Simulation summary

| Compound | Space group | System | Method | Result | measured |
|---|---|---|---|---|---|
| orthorhombic hafnium dioxide (HfO$_{2}$) | Pnma, #62 | - | AM05 | calculated smallest direct gap 4.741 eV | HfO2 (phase not stated): smallest direct gap 5.9 eV |
| hexagonal Ba-Al compound BaAl$_{5}$ | P6/mmm, #191 | on the lattice of BaGa5 | DFT-PBEsol | phonon contribution to the basal-plane electrical resistivity at room temperature 15.85 uOhm cm; c-axis resistivity due to electron-phonon scattering at room temperature 66.06 uOhm cm; electron-phonon interaction constant lambda 0.737; conduction-electron mean free path at room temperature 6.454 nm | - |
| tetragonal Rh-Cu compound Rh$_{3}$Cu | P4/mmm, #123 | - | DFT-PBEsol | intrinsic resistivity at 300 K 6 uOhm cm | - |
| Sr2ZnCd3Sn2Si2 | C2 | - | SG4 | N(E) within ~0.2 eV of E$_{F}$ 0.305 states/eV per atom | - |